We ran TASK on an As vacancy near the interface of Al2O3 on As-terminated GaAs(001) (6.5 Å into the GaAs from interface 1, the upper As-terminated (001) face of GaAs against Al2O3, at a site bonded to 4 Ga) (remark: one site in one model; not converged with the cell's size; the same calculation in HSE06 missed its lab check) and found that its U_eff (q = 0) is 0.03 eV. We ran HSE06 (relaxed in HSE06) on a-In-Ga-Sn-O (In:Ga:Sn = 4:1:1) containing an H_i defect (155-atom supercell, sample 5) (remark: a learned potential made the glass; not checked against measurements; the RPA puts such levels lower in energy) and found that its level depth E$_{C}$ − ε(+1/-1) with each charge at its own most stable site (charge -1 limited to the hydride form) is -1.41 eV and its (+1/-1) charge transition level below the conduction band minimum, between the most stable site of each charge state is -1.10 eV. When the reaction Ni(CH3CH(CH3)NCHCHNC(CH3)CH3)(iPr-dad)* → Ni(iPr-dad)* + CH3CH(CH3)NCHCHNC(CH3)CH3* on Ni(111) (iPr-dad: 1,4-diisopropyl-1,4-diazabutadiene) is calculated with harmonic transition-state theory on RPBE//rev-vdW-DF2 (remark: the saddle has no imaginary mode on a rigid slab; close to its periodic image, so may depend on the cell's size), the log10 of the backward rate constant in site⁻¹ s⁻¹ at 300 °C and unit coverages is -3.0. We ran HSE06 ΔSCF on r²SCAN+rVV10 geometries on a C atom (bonded to 3 H and C) of intact adsorbed Pt(MeCp)Me3 on clean (100) surface of germanium with p(2×2) ordering of buckled dimers (surface coverage 0.78 nm⁻²) (remark: not checked against measurements; partly dissociated, with a bond stretched by over 18%; at best metastable, as a reacted form is lower) and found that its core-level C 1s binding-energy shift (relative to C bonded to 3 H and C in gaseous Pt(MeCp)Me3) is -1.01 eV. When a Ga atom (bonded to 4 O; 3.63 Å from the defect) at an O vacancy (charge 0; the missing O was bonded to 3 Ga; nearest metals Ga at 1.5 Å, Ga at 1.7 Å, Ga at 2.5 Å, Ga at 3.3 Å and Ga at 3.5 Å) in amorphous In-Ga-Zn oxide (In:Ga:Zn = 1:4:1) is calculated with LAK on r²SCAN geometries (remark: such values missed their lab check; a learned potential made the glass), the C_Q(⁷¹Ga) is 11.2 MHz. When the dissociation of adsorbed Si$_{3}$H$_{8}$ into adsorbed SiH$_{3}$SiH$_{2}$SiH$_{2}$ and adsorbed H on the Si-terminated (111) surface of CoSi$_{2}$ precovered with 3.4 ethylcyclopentadienyl (EtCp) per nm² (in-plane cell area 1.49 nm²) is calculated with r²SCAN+rVV10//rev-vdW-DF2 (remark: the same calculation in rev-vdW-DF2 missed its lab check on clean surfaces' barriers; the layer has a lower arrangement that the search missed; the barrier may be too high, as the path starts above the reactants' lowest state), the E$_{a}$ from the adsorbed reactant is 1.66 eV and the E$_{TS}$ − E(gas-phase reactant) is 1.23 eV. We ran rev-vdW-DF2 on Ti-doped Mo(110)/bilayer graphene coincidence interface (area per solute 1.12 nm², commensurate at 16:22 surface cells, twist angle of 6.2°, in-plane strains of -0.1% and -2.6% in the graphene) (remark: the same calculation in r2SCAN missed its lab check; an idealized interface, with no sites tried inside the graphene) and found that its change in Griffith work of interfacial separation per solute atom (Rice-Wang, negative if embrittling), solute on the molybdenum fracture surface is 0.38 eV. When the band of the rock of CH2 bonded to two C (mixed with the rock of CH3 bonded to C; one mode per cell) at the reacting site after the step Si-H* + Ru(EtCp)(dmpd) → Si-Ru(EtCp)* + Hdmpd (dmpd = 2,4-dimethylpentadienyl) on H–Si(100)(2×1) with one Si–H bond per dimer atom (in-plane cell area of 1.2 nm²) is calculated with DFT-PBEsol (remark: not checked against measurements; the product may have lower forms; rough, from few k-points), the in-plane infrared intensity I$_{x}$ + I$_{y}$ per cell is 3.7 km/mol. When an O atom (bonded to 2 In and 2 Ga at 1.97 to 2.28 Å) in amorphous In-Ga oxide (In:Ga = 1:1) (defect-free, quenched sample 7) is calculated with DFT-r2SCAN (remark: such values missed their lab check; a learned potential made the glass), the nuclear quadrupole coupling constant C_Q of ¹⁷O is -3.56 MHz and the electric field gradient asymmetry parameter is 0.54. When 3C-SiC (F-43m) with Tl on 6.25% of the Si sites (3.0×10²¹ cm⁻³) (periodic array of neutral dopants, at the undoped r2SCAN lattice, no spin-orbit coupling) is calculated with LAK on r²SCAN geometries (remark: not checked against measurements; its carriers are neither clearly free nor bound; the valence band edge is ill-defined), the calculated mean in-gap impurity-band position ⟨E$_{IB}$⟩ − E$_{VBM}$ (majority spin) is 0.11 eV, the calculated lower edge of the majority-spin in-gap impurity band relative to the VBM is -0.14 eV, the calculated top of the spin-up (majority) in-gap impurity band, referenced to the valence band top is 0.36 eV, the fractional occupancy f of the majority-spin impurity band within the gap is 81 %, the in-gap IB weight on Tl (majority spin, ↑) is 16 % and the contribution of the atoms neighboring Tl to the majority-spin in-gap impurity band is 37 %. When a substitutional Cr impurity at the Mg site ($\mathrm{Cr_{Mg}}$) in MgZn$_{3}$Se$_{4}$ in P$\bar{4}$3m, No. 215 (ordered alloy) is calculated with r²SCAN with HSE06 band edges (remark: this method missed its lab check), the lower end of the stable charge-state range is -1 e. When Pt at an interstitial site ($\mathrm{Pt_{i}}$) in 4H-carborundum (4H polytype, charge +1, spin 1/2, about C1 symmetry, nucleus: C with 4 Si at 1.80 to 1.90 Å, 2.84 Å from the atom with the most spin) is calculated with DFT-HSE06, the isotropic ¹³C hyperfine coupling constant is 22.0 MHz, the dipolar part of the ¹³C hyperfine interaction, (A∥ − A$_{iso}$)/2 is 5.04 MHz, the ∫(ρ↑ − ρ↓) dV over the atom's Voronoi cell is 0.045 electrons, the spin-up minus spin-down s occupation in the atom's PAW sphere is 0.004 electrons and the atomic p spin population ρ$_{p}$ (PAW sphere) is 0.026 electrons. When gaseous InBr3(thf) (name: tribromo(tetrahydrofuran)indium) is calculated with G0W0@ωB97X-D3(BJ)//ωB97X-D3(BJ) (remark: not checked against measurements), the negative of the energy of occupied level 14 relative to vacuum, counted from the highest, degenerate levels grouped is 18.2 eV, the negative of the energy of occupied level 15 relative to vacuum, counted from the highest, degenerate levels grouped is 20.9 eV, the negative of the energy of occupied level 16 relative to vacuum, counted from the highest, degenerate levels grouped is 20.9 eV, the negative of the energy of occupied level 17 relative to vacuum, counted from the highest, degenerate levels grouped is 23.1 eV, the negative of the energy of occupied level 18 relative to vacuum, counted from the highest, degenerate levels grouped is 23.6 eV and the negative of the energy of occupied level 19 relative to vacuum, counted from the highest, degenerate levels grouped is 24.9 eV. When an O atom (bonded to 2 In, 1 Ga and 1 Zn; to 1 In, 1 Ga and 1 Zn without the defect; 2.57 Å from the defect) at interstitial H (charge -1; as H on metal; nearest metals In at 2.0 Å, In at 2.0 Å, Zn at 2.6 Å, Zn at 3.0 Å and Ga at 3.2 Å) in amorphous indium gallium zinc oxide with an atomic ratio of In:Ga:Zn = 5:1:3 is calculated with HSE06 on r²SCAN geometries (remark: such values missed their lab check; a learned potential made the glass; usually not the lowest form at this charge; the sign means little, as η is near 1), the nuclear quadrupole coupling constant C_Q of ¹⁷O is -3.07 MHz. When a Ga atom (bonded to 5 O; 3.08 Å from the defect) at an O vacancy (charge +2; the missing O was bonded to 3 Ga; nearest metals Ga at 2.2 Å, Ga at 2.5 Å, Ga at 2.6 Å, Ga at 2.8 Å and Ga at 3.1 Å) in amorphous In-Ga oxide (In:Ga = 2:1) is calculated with DFT-r2SCAN (remark: not checked against measurements; a learned potential made the glass; the structure isn't a minimum in HSE06; without the cell's charged background, about 0.2 eV higher per unit of positive charge; with the core hole its sign may differ), the initial-state gallium 1s core-electron binding energy minus its mean value in the film without defects is 0.08 eV and the ΔE$_{B}$(Ga 1s, initial state) with respect to the same site in the defect-free cell is 0.09 eV. We ran rev-vdW-DF2 on the band of the Hf-O stretch of OH bonded to Ga and Hf (one mode per cell) at the reacting site after the step O-H* + HfCl4 → O-HfCl3* + HCl on InGaZnO$_{4}$ (amorphous, surface OH: 6.9 nm⁻²) (in-plane cell area of 1.2 nm²) (remark: such values missed their lab check in r2SCAN+rVV10; one small patch, and a learned potential made the glass; the product may have lower forms) and found that its harmonic frequency is 443 1/cm.